PBEsol+SOC gives CrAl(010) in Pnma (film 4.1 angstroms in thickness) an electron work function of 4.63 eV.
HSE06 predicts that Ba$_2$SrCaSe$_4$ in P2/m has an average distance from Se to its 6 nearest neighbors of 3.190 Å.
r2SCAN predicts that Au$_{Pd}$ in MgRh$_2$PdB in P2/m (1/6 substitution) has a ΔE$_{sub}$ of 0.37 eV.
SevenNet-l3i5+D3(BJ) (machine-learned potential) predicts that AgHg$_3$BiO$_6$ in R$\bar{3}$c has a highest Gamma-point phonon wavenumber of the calculated cell of 524.2 cm-1.